crystal & system & functional & remark & indium-115 quadrupole coupling constant eQV_zz/h [MHz] & local spin population from Voronoi analysis [electrons] \\
\hline
c-indium oxide & Mg$_\text{In}$-Ti$_\text{In}$ complex, charge +1, spin 1/2, on the In site with 6 O at a mean 2.18 Å and the In site with 6 O at a mean 2.19 Å, about C1 symmetry, nucleus: In with 6 O at 2.12 to 2.36 Å, 2.36 Å from the atom with the most spin & DD-PBE0 on HSE06 geometries & a lower, rearranged state exists & 247 & -0.003 \\